compound, space group, functional, result
Sc7BCl12, "R3, rhombohedral", r2SCAN, "dE_g/dP -8.7 meV/GPa; computed dE_g/d ln V 0.29 eV; computed aV (lowest direct gap) -0.17 eV; normalized volume derivative of the magnetic moment, (V/M)(dM/dV) 2.04; K 32.9 GPa"
weberite-type La3TaO7, -, r2SCAN, dE_g/dP -2.6 meV/GPa; computed dE_g/d ln V 0.38 eV; computed aV (lowest direct gap) 0.00 eV; K 148 GPa
CaGeF4, "Amm2, orthorhombic", r2SCAN, dE_g/dP -34.3 meV/GPa; computed dE_g/d ln V 2.25 eV; computed aV (lowest direct gap) -0.60 eV; K 65.6 GPa
CsCO2N6, "P2_1/c, monoclinic", r2SCAN, dE_g/dP -23.2 meV/GPa; computed dE_g/d ln V 0.28 eV; computed aV (lowest direct gap) 0.16 eV; K 12.2 GPa